Computed values

Formula, Symmetry, System, Theory, Remark, Result
ZrSi5N8, "R-3m, No. 166", -, GFN1-xTB (tight binding), -, elastic stiffness constant C13 139.2 GPa; elastic stiffness constant C33 440.9 GPa; elastic stiffness constant C44 139.1 GPa
MoReSe4, "P-6m2, No. 187", under 2 GPa, GGA-PBE, -, average DOS within approximately ±0.2 eV of the Fermi level 0.504 states/eV per atom
TlCaF3, Pm-3m, on the lattice of CsCaF3, DFT-LDA, -, bulk modulus B_0 55 GPa
SnGeSi2P4, "I-4, No. 82", -, PET-OMat-S (machine-learned potential), -, elastic stiffness constant C11 104.2 GPa; elastic stiffness constant C12 54.06 GPa; elastic stiffness constant C13 27.28 GPa; elastic stiffness constant C33 45.82 GPa; elastic stiffness constant C44 21.05 GPa
B4N3P, "Amm2, No. 38", -, GGA-PBEsol, -, lowest q = 0 optical phonon frequency ν_opt (minus sign if imaginary) 268.4 1/cm
HfZrGe2O8, I-4, -, revTPSS, doubtful: it includes the strain energy of another functional's geometry, ΔE_f -2.59 eV/atom
Mn2CoFe, P4/mmm, -, GGA-PBEsol, -, V/N 10.9 Å³ per atom
NdIr3B2, "P6/mmm, No. 191", -, GGA-PBEsol, -, V/N 13.3 Å³ per atom